Calculated properties

(110)-oriented CdSiN2 surface (space group I-42d), 6.7 Å thick by HISS+SOC => calculated bandgap energy 3.13 eV
(10-11)-oriented Y2Ni2Se surface (space group R-3m), 13.4 Å thick by PBEsol => total magnetic moment per atom 0.00 μB per atom
(001)-oriented Ni3GeSi2 surface (space group P21/m), 7.9 Å thick by HSE06 => calculated bandgap energy 0.00 eV
YAP (YAlO3), (001)-oriented surface, 5.2 Å thick by PBEsol => ionization potential 5.65 eV